First-principles data

With r²SCAN, we obtain for chalcopyrite BeGeP2 a second-order elastic constant C11 of 162 GPa, a second-order elastic constant C12 of 55.7 GPa, a second-order elastic constant C13 of 55.2 GPa, a second-order elastic constant C33 of 166 GPa, a second-order elastic constant C44 of 85.2 GPa and a second-order elastic constant C66 of 85.4 GPa. With r²SCAN, we obtain for aluminate sodalite Cd4Al6O12Te a second-order elastic constant C11 of 140 GPa, a second-order elastic constant C12 of 90.8 GPa and a second-order elastic constant C44 of 41.3 GPa. With r²SCAN, we obtain for rhombohedral MgGa2TiO6 (R3) a second-order elastic constant C15 of 7.2 GPa. Calculations on orthorhombic Cu2ZnSiTe2S2 (Fmm2) with r²SCAN yield a second-order elastic constant C44 of 38.6 GPa, a second-order elastic constant C55 of 41.5 GPa and a second-order elastic constant C66 of 18.6 GPa. Calculations on tetragonal Ag2CuPS4 (I-4) with r²SCAN yield a second-order elastic constant C16 of -1.4 GPa. With r²SCAN, we obtain for orthorhombic Ag3(NO3)2(N3) (Cmc21) a second-order elastic constant C11 of 71.4 GPa, a second-order elastic constant C12 of 25.6 GPa, a second-order elastic constant C13 of 39.4 GPa, a second-order elastic constant C22 of 33.2 GPa, a second-order elastic constant C23 of 36.5 GPa and a second-order elastic constant C33 of 76.4 GPa. Calculations on orthorhombic SrCa(CO3)2 (Pmc21) with r²SCAN yield a second-order elastic constant C11 of 139 GPa, a second-order elastic constant C12 of 26.9 GPa, a second-order elastic constant C13 of 66.6 GPa, a second-order elastic constant C22 of 154 GPa, a second-order elastic constant C23 of 53.4 GPa and a second-order elastic constant C33 of 104 GPa. With r²SCAN, we obtain for hexagonal CaAlAsO (P63mc) a second-order elastic constant C11 of 149 GPa, a second-order elastic constant C12 of 48.5 GPa, a second-order elastic constant C13 of 41.0 GPa, a second-order elastic constant C33 of 116 GPa and a second-order elastic constant C44 of 43.7 GPa. Calculations on monoclinic ordered Mg0.5Cd0.5Se (Cm) with r²SCAN+rVV10 and r²SCAN yield a second-order elastic constant C46 of -0.4 GPa. Calculations on ZrV3O9 (Cc) with r²SCAN+U and HSE06 yield a second-order elastic constant C11 of 55.0 GPa, a second-order elastic constant C12 of 20.9 GPa, a second-order elastic constant C13 of 10.5 GPa, a second-order elastic constant C22 of 77.2 GPa, a second-order elastic constant C23 of 33.3 GPa and a second-order elastic constant C33 of 65.0 GPa. Calculations on monoclinic AgInAl4Se8 (C2) with r²SCAN+rVV10 and r²SCAN yield a second-order elastic constant C11 of 69.8 GPa, a second-order elastic constant C12 of 35.8 GPa, a second-order elastic constant C13 of 16.7 GPa, a second-order elastic constant C22 of 56.8 GPa, a second-order elastic constant C23 of 34.7 GPa and a second-order elastic constant C33 of 69.6 GPa. Calculations on rhombohedral Pr4Si3S12 (R3c) with r²SCAN yield a second-order elastic constant C11 of 80.5 GPa, a second-order elastic constant C12 of 52.0 GPa, a second-order elastic constant C13 of 39.4 GPa, a second-order elastic constant C33 of 108 GPa, a second-order elastic constant C44 of 24.6 GPa and a second-order elastic constant C14 of 4.9 GPa. With r²SCAN+rVV10 and r²SCAN, we obtain for rhombohedral ordered Ga0.5Al0.5Sb (R3m) a second-order elastic constant C11 of 107 GPa, a second-order elastic constant C12 of 34.6 GPa, a second-order elastic constant C13 of 28.5 GPa, a second-order elastic constant C33 of 113 GPa, a second-order elastic constant C44 of 29.5 GPa and a second-order elastic constant C14 of -9.0 GPa. Calculations on trigonal ordered Mg0.5Zn0.5O (P3m1) with r²SCAN yield a second-order elastic constant C11 of 184 GPa, a second-order elastic constant C12 of 123 GPa, a second-order elastic constant C13 of 78.8 GPa, a second-order elastic constant C33 of 319 GPa, a second-order elastic constant C44 of 31.0 GPa and a second-order elastic constant C14 of -5.8 GPa. With r²SCAN+rVV10 and r²SCAN, we obtain for monoclinic In2S3 (Cc) a second-order elastic constant C46 of -7.9 GPa. Calculations on tetragonal AgAlGeS4 (I-4) with r²SCAN yield a second-order elastic constant C11 of 59.3 GPa, a second-order elastic constant C12 of 21.8 GPa, a second-order elastic constant C13 of 37.2 GPa, a second-order elastic constant C33 of 57.1 GPa, a second-order elastic constant C44 of 26.3 GPa and a second-order elastic constant C66 of 22.0 GPa. With r²SCAN, we obtain for low-temperature Li3AsO4 a second-order elastic constant C44 of 36.6 GPa, a second-order elastic constant C55 of 43.5 GPa and a second-order elastic constant C66 of 40.4 GPa. Calculations on orthorhombic ordered Mg0.5Zn0.5Se (Pmc21) with r²SCAN+rVV10 and r²SCAN yield a second-order elastic constant C44 of 19.3 GPa, a second-order elastic constant C55 of 17.4 GPa and a second-order elastic constant C66 of 18.7 GPa. Calculations on orthorhombic Na5MnO4 (Pmn21) with r²SCAN+U and HSE06 yield a second-order elastic constant C44 of 22.3 GPa, a second-order elastic constant C55 of 34.9 GPa and a second-order elastic constant C66 of 36.2 GPa. Calculations on monoclinic Ag3IrF7 (Cm) with PBEsol+U yield a second-order elastic constant C46 of -8.1 GPa. With r²SCAN, we obtain for tetragonal BeCdGe2P4 (I-4) a second-order elastic constant C11 of 129 GPa, a second-order elastic constant C12 of 55.8 GPa, a second-order elastic constant C13 of 58.1 GPa, a second-order elastic constant C33 of 132 GPa, a second-order elastic constant C44 of 65.0 GPa and a second-order elastic constant C66 of 63.6 GPa. Calculations on trigonal IrSF (P3m1) with r²SCAN+rVV10 and r²SCAN yield a second-order elastic constant C11 of 229 GPa, a second-order elastic constant C12 of 67.9 GPa, a second-order elastic constant C13 of 33.4 GPa, a second-order elastic constant C33 of 44.7 GPa, a second-order elastic constant C44 of 23.2 GPa and a second-order elastic constant C14 of -15.0 GPa. Calculations on orthorhombic SrCaSn2O6 (Pmc21) with r²SCAN yield a second-order elastic constant C11 of 281 GPa, a second-order elastic constant C12 of 107 GPa, a second-order elastic constant C13 of 102 GPa, a second-order elastic constant C22 of 265 GPa, a second-order elastic constant C23 of 116 GPa and a second-order elastic constant C33 of 276 GPa. Calculations on monoclinic AuIn5Te8 (C2) with r²SCAN+rVV10 and r²SCAN yield a second-order elastic constant C46 of -0.2 GPa. With r²SCAN+rVV10 and r²SCAN, we obtain for cubic ordered Mg0.25Cd0.75Te (P-43m) a second-order elastic constant C11 of 52.2 GPa, a second-order elastic constant C12 of 36.5 GPa and a second-order elastic constant C44 of 19.0 GPa. Calculations on Li3MnO4 (Pmn21) with r²SCAN+U and HSE06 yield a second-order elastic constant C11 of 120 GPa, a second-order elastic constant C12 of 54.4 GPa, a second-order elastic constant C13 of 46.9 GPa, a second-order elastic constant C22 of 120 GPa, a second-order elastic constant C23 of 44.7 GPa and a second-order elastic constant C33 of 107 GPa. Calculations on orthorhombic KSr4(BO3)3 (Ama2) with r²SCAN yield a second-order elastic constant C11 of 166 GPa, a second-order elastic constant C12 of 51.1 GPa, a second-order elastic constant C13 of 51.4 GPa, a second-order elastic constant C22 of 124 GPa, a second-order elastic constant C23 of 54.5 GPa and a second-order elastic constant C33 of 162 GPa. Calculations on hexagonal Ba4OBr6 (P63mc) with r²SCAN+rVV10 and r²SCAN yield a second-order elastic constant C11 of 52.8 GPa, a second-order elastic constant C12 of 25.3 GPa, a second-order elastic constant C13 of 22.3 GPa, a second-order elastic constant C33 of 39.6 GPa and a second-order elastic constant C44 of 11.9 GPa. Calculations on cubic Tb3Cu3Sb4 (I-43d) with r²SCAN yield a second-order elastic constant C11 of 159 GPa, a second-order elastic constant C12 of 46.0 GPa and a second-order elastic constant C44 of 55.7 GPa. Calculations on ZnSe with r²SCAN yield a second-order elastic constant C11 of 90.2 GPa, a second-order elastic constant C12 of 53.0 GPa and a second-order elastic constant C44 of 41.4 GPa. Experimentally, it has a C11 of 88.3 GPa (average of literature data), a C12 of 50.6 GPa (298 K) and a C44 of 44.1 GPa (298 K). Calculations on γ-CaP2O6 with r²SCAN yield a second-order elastic constant C44 of 38.9 GPa, a second-order elastic constant C55 of 39.1 GPa, a second-order elastic constant C66 of 35.7 GPa, a second-order elastic constant C15 of 6.3 GPa, a second-order elastic constant C25 of 2.2 GPa and a second-order elastic constant C35 of 13.3 GPa. Calculations on rhombohedral Mg3Ga2S6 (R3) with r²SCAN yield a second-order elastic constant C11 of 66.8 GPa, a second-order elastic constant C12 of 28.4 GPa, a second-order elastic constant C13 of 26.7 GPa, a second-order elastic constant C33 of 85.6 GPa, a second-order elastic constant C44 of 19.1 GPa and a second-order elastic constant C14 of -0.3 GPa.